Al2InB3Sb3As3 (Cm)
functional: PET-OMat-S (machine-learned potential)
bulk elastic modulus: 60 GPa

SrLaCuO4 (100) (I4mm), 3.8 Å film
functional: SevenNet-l3i5 (machine-learned potential)
surface energy σ: 0.77 J m⁻²

aluminum oxide (R3m), Si_Al center (6-fold site), 1 in 14
functional: DFT-PBEsol
substitutional energy: 4.22 eV

Ag2Cu2ZnCd (Imm2)
functional: PET-OMAD-S (machine-learned potential)
formation energy referenced to the Imma phases of AgCuCd and AgCuZn: 1.339 meV atom⁻¹

ScAlN2 (P3m1), (11-20) surface, 5.0 Å film
functional: revPBE
remark: doubtful: it includes the strain energy of another functional's geometry
surface energy σ: 1.53 J m⁻²

GaAlTeO6 (P-421m), (100) surface, 4.6 Å film
functional: DFT-PBE
surface energy σ: 0.90 J m⁻²

Zr3NbB8 (P6/mmm)
functional: DFT-PBE
formation energy: -0.95 eV per atom

Sn3GeSi2N8 (Pm), Ge_Si (q = 0) center (site 2 of 2), 28-atom cell, from the pure elements
functional: PBE+D3
remark: doubtful: it includes the strain energy of another functional's geometry
E_form: 2.16 eV

In4Sb3P (P-43m)
functional: DFT (LDA)
formation energy: -0.10 eV per atom

CoNiAl2, (110) slab, about 10 Å thick, with Mn for the outermost Al
functional: DFT-PBEsol
density of states within about 0.2 eV of the Fermi energy: 0.669 states/eV per atom
spin polarization near the Fermi level: -6.80 %
maximum local spin moment: 3.629 Bohr magnetons

Pt2SSe3 (Pm), sheet, 2 layers
functional: rev-vdW-DF2
remark: doubtful
ionisation energy: 5.52 eV

AuGa, (001) slab, about 9 Å thick, with In for the outermost Ga
functional: DFT-PBEsol
average nearest-neighbor distance: 2.646 Å
separation of the outermost nuclei along the surface normal: 9.519 Å
substituent–host NN distance in the slab: 2.803 Å

Sn2GeSiO8 (C2), neutral Li interstitial, 24-atom cell, from the pure elements
functional: PBE+D3
E_form: -2.39 eV

beta-Nb2N (P-31m), Ta substituting for Nb, 1 in 18
functional: DFT-PBEsol
density of states within about 0.4 eV of the Fermi energy: 0.414 states/eV per atom

zirconium germanate (001) (I4_1/a), 10.5 Å film
functional: DFT-PBEsol
average nearest-neighbor distance: 1.844 Å
extent of the slab's atomic coordinates along the surface normal: 9.692 Å
shortest interatomic distance d_min: 1.792 Å

In3GaTe4 (Pm), two-dimensional crystal, 3 layers
functional: PBEsol+D3(BJ)
remark: doubtful
conduction band minimum below the vacuum level: 4.37 eV